AgLi3H8N4 in I-4, tetragonal was studied in DFT-PBEsol (remark: doubtful), where its hole effective mass mh* harmonically averaged over directions equals 2.507 m_e.

Within DFT (LDA), Mo2Ru2CN3 in P3m1, trigonal is found to have a calculated energy gap of 0.0 eV.

La2MnCoSi2 in P-4m2, tetragonal ((001)-plane biaxial strain: +1%) was studied in DFT-PBE, where its out-of-plane strain normal to (001) equals -1.720 %.

Within SevenNet-0 (machine-learned potential), ScFe3Mn3Sn6 in P6mm, hexagonal is found to have an average volume per atom of 18 Å³ per atom.

Within DFT-PBEsol, SrZrPt2Bi2 in R3m is found to have a density of states within about 0.2 eV of the Fermi energy of 0.145 states/eV per atom.

Within DFT-HSE06, Al3PAs2 in P3m1, trigonal is found to have a calculated minimum direct band gap of 3.049 eV.

Within mBJ, H2ZnSO5 in P-1, triclinic ((100)-plane biaxial strain: -1.2%) (remark: doubtful: the differences between the cells may be largely numerical noise or rounding) is found to have a me* of 0.57 m_e.

TiCoAl2 in Fm-3m was studied in DFT-PBE, where its average volume per atom equals 14 Å³ per atom.